Calculated properties

Ga3Fe (P4_2/mnm, #136), point defect Ru(Fe), on 1 of 8 sublattice sites / DFT (PBEsol) / cell parameter a: 6.211 Å / lattice parameter c: 6.491 Å / average bond length at the dopant site (9 nearest neighbors): 2.508 Å / ΔV/V (per-atom volumes): 1.618 %
NiCo2Ta, slab model of the (100) surface, thickness ≈ 9 Å, Ir substituted for the outermost Co / DFT (PBEsol) / magnetic moment per atom: 0.23 μ_B/atom
Cd4MgO5 (0 0 1) (I4/mmm, #139), 11.5 Å slab / DFT (PBEsol) (remark: doubtful) / work function Φ: 4.69 eV
NaCl-type InSe, point defect Be(In), on 1 of 16 sublattice sites / DFT (PBEsol) / average DOS within approximately ±0.4 eV of the Fermi level: 0.407 states/eV per atom
Mo2W3Nb (0 0 1) (Imma, #74), 9.0 Å slab / DFT (PBEsol) / average DOS within approximately ±0.2 eV of the Fermi level: 0.687 states/eV per atom
ScAsTe (Pnma, #62) / WC (remark: doubtful: it includes the strain energy of another functional's geometry) / formation energy from the elements: -1.09 eV atom⁻¹
AlGaFe2 (P4/mmm, #123), neutral point defect V(Al), vs. pure elements, 32 atoms/cell / HSE06 hybrid DFT (remark: doubtful: it includes the strain energy of another functional's geometry) / formation energy E_f: 0.33 eV
corundum-type Ti2O3, point defect Cr(Ti), 25% Cr-doped / DFT-LDA / average DOS within approximately ±0.4 eV of the Fermi level: 0.757 states/eV per atom / net spin magnetic moment per cell: 0.000 Bohr magnetons / maximum site-projected spin moment: 0.000 Bohr magnetons
AuPtCa2 (1 1 0) (P4/mmm, #123), 12.4 Å slab / DFT (PBEsol) / calculated band gap E_g: 0.00 eV
Mn2GdSi2 (1 0 0) (I4/mmm, #139), 3.9 Å slab / PET-OMat-S (machine-learned potential) / specific surface energy: 2.43 J m-2
SnCuRhTi (F-43m, #216) / TPSSh (remark: doubtful) / calculated widest DOS gap near the Fermi level E_F: 0.381 eV / calculated ε(lowest unoccupied) − ε(highest occupied): 0.381 eV
CuC4N2H4Cl2, neutral point defect C(N) in a sheet, 26 atoms/cell / DFT (PBEsol) / CBM depth below vacuum: 4.75 eV
Al2Sr3O6 (I4/mmm, #139) / MACE-MPA-0 (machine-learned potential) / lowest zone-center optical phonon frequency (negative if imaginary): 97.39 cm^-1
Ga2In6Te5SeS2 (Cm, #8) / HSE06+D3(BJ) (remark: doubtful: it includes the strain energy of another functional's geometry) / enthalpy of mixing ΔH_mix from the R3m end members In3GaSe3S and In3GaTe3S: 14.87 meV/atom
Zr4Co7Ge6 (Im-3m), Sb substituting for Ge, 1 in 12 / r2SCAN meta-GGA / energy of substitution: 0.96 eV
MnMoNbTa (1 1 0) (P4mm, #99), 6.6 Å slab / r2SCAN meta-GGA (remark: doubtful: the cells may be in different spin or electronic states, so their differences needn't come from the stated change) / work function Φ: 4.65 eV
NbCoGe2 (P4/nmm, #129) / DFT-LDA (remark: doubtful: it includes the strain energy of another functional's geometry) / formation energy from the elements: -0.40 eV atom⁻¹
A15 PtMo3 / HSE06 hybrid DFT / average DOS within approximately ±0.4 eV of the Fermi level: 0.815 states/eV per atom
ZnN6 (C2, #5), point defect P(Zn), 12.5% P-doped / DFT-LDA / net spin magnetic moment per cell: 1 Bohr magnetons / maximum site-projected spin moment: 0.277 Bohr magnetons
ZnCrAlS4 (Imma), neutral S vacancy (next to 1 Al, 2 Cr and 1 Zn), 28-atom cell / r2SCAN+rVV10 / net spin magnetic moment per cell: 12 Bohr magnetons / maximum site-projected spin moment: 2.936 Bohr magnetons
CuScB (Cmcm, #63) / r2SCAN+D3(BJ)-ATM / calculated band gap E_g: 0.00 eV
Al6CuTa (P4/mmm, #123), neutral point defect Al(Ta), 32 atoms/cell / HSE12s / average DOS within approximately ±0.4 eV of the Fermi level: 0.381 states/eV per atom
Sn5Ge7Si4 (P3m1) / MS-B86bl / calculated ε(lowest unoccupied) − ε(highest occupied): 0.000 eV
PbMgSe2 (1 0 0) (C2/m, #12), 16.2 Å slab / WC / calculated E_g (direct): 1.179 eV
Ge5Si2C (Cm), neutral Ge-on-Si antisite (site 2 of 2), 32-atom cell, from the pure elements / HSE06 hybrid DFT (remark: doubtful: it includes the strain energy of another functional's geometry) / formation energy E_f: 0.08 eV
CsCl-type InPd, point defect Fe(Pd), 25% Fe-doped / HSE12 / average DOS within approximately ±0.4 eV of the Fermi level: 0.257 states/eV per atom / DOS spin polarization near E_F: -9.30 % / net spin magnetic moment per cell: 2.306 Bohr magnetons / maximum site-projected spin moment: 3.018 Bohr magnetons
LiCl (1 0 1) (P4_2/mnm, #136), 10.1 Å slab / DFT (PBEsol) / calculated band gap E_g: 5.64 eV; vs lab value: bulk LiCl (rock salt, Fm-3m): band gap = 9.4 eV (mostly low-temperature values)
Cu2AgPd3 (P-3m1, #164) / PET-OMAD-S (machine-learned potential) / K_0: 164 GPa
Cr2LaP2 (1 0 1) (I4/mmm, #139), 10.7 Å slab / r2SCAN meta-GGA (remark: doubtful) / specific surface energy: 1.21 J m-2
Sn2AuCo (P-3m1, #164) / PET-OMat-S (machine-learned potential) / formation energy from the elements: -0.14 eV atom⁻¹
Sn3Si5C3Ge5 (Pm), neutral C-on-Ge antisite (site 2 of 5), 32-atom cell / r2SCAN meta-GGA / mean outward displacement of first-shell atoms from the defect site: -0.318 Å / maximum change in position of a host atom: 0.425 Å
Bi2Hg13Se9Te6 (Cm, #8), intermediate defect pair / PET-MAD-S 1.6 (machine-learned potential) / pair binding energy (negative = bound): 0.431 eV